First-principles data

Q: What does RPBE give for a sheet of LaOBiS2 (+1% biaxial strain in its plane)?
A: The ionization potential (IP) is 5.3 eV.

Q: What does PBEsol give for an atomically thin sheet of Ge₄P₂BrCl (+3% uniaxial strain in its plane, at right angles to a shortest lattice vector) (remark: doubtful)?
A: The ionization potential (IP) is 5.4 eV.

Q: What does PBEsol give for an atomically thin sheet of GeSnSe₄ (on the lattice of ZrSnSe4)?
A: The ionization potential (IP) is 5.8 eV.

Q: What does HSE06@PBE give for an atomically thin sheet of CdTeMoO₆?
A: The ionization potential (IP) is 8.6 eV.